When Mg<sub>15</sub>Hf<sub>16</sub>OsN<sub>32</sub> (P-4m2, no. 115) (temperature: 300, carriers: holes, doping: 19) is calculated with DFT (r2SCAN), the p-type power factor anisotropy at 300 K (AMSET, best-axis peak over worst-axis value at the same doping) is 1.8, the peak p-type ZT at 300 K with an assumed lattice thermal conductivity is 0.31, the DP constant for holes is 3.1 eV, the clamped-ion permittivity ε<sub>∞</sub> used for AMSET transport calculations is 8.2 and the AMSET input static dielectric constant ε<sub>0</sub> is 42.2.